{"compound": "PbB2O3F2", "space_group": "P3", "method": "r2SCAN meta-GGA", "calculated Eg^dir [eV]": 5.93}
{"compound": "Ag2 F8 In1 Rh1", "space_group": "#2", "method": "r²SCAN+rVV10", "mass density [g cm⁻³]": 5.98, "cohesive energy (E_coh) [eV/atom]": 3.77}
{"compound": "Na2 Se3 Sn1", "space_group": "#36", "method": "DD-RSH-CAM with spin-orbit coupling", "calculated lowest direct band-to-band transition energy minus band gap in DD-RSH-CAM [eV]": 0.00}
{"compound": "As2 Ca1 O8 Sn1", "space_group": "#12", "method": "r2SCAN meta-GGA", "formation energy from the elements [eV/atom]": -1.88}